Q: What does DFT (LDA) give for a sheet of TiPtSe2STe (remark: doubtful: it includes the strain energy of another functional's geometry)?
A: The enthalpy of mixing from the two-dimensional end members TiPtSe₃Te and TiPtS₃Te of the same structure type is -3.041 meV atom⁻¹.